First-principles data

Task: estimate the MACE-MPA-0 (machine-learned potential) result for CuAgSi₂N₂O₂ (Pm, monoclinic).
Answer: V/N 13.6 Å^3/atom

Q: What does GGA-PBEsol give for Sc₄HfTiIr₆ (C2/m, monoclinic)?
A: The formation energy from the elements is -0.94 eV per atom.

Q: What does HISS give for CaCo₂SiGa (I4mm, tetragonal)?
A: The density of states N(E) averaged over approximately EF ± 0.2 eV is 0.245 states/eV per atom.

Task: estimate the PET-OMAD-S (machine-learned potential) result for Ag₂In₂SSe₃ (C2, monoclinic).
Answer: B0 49 GPa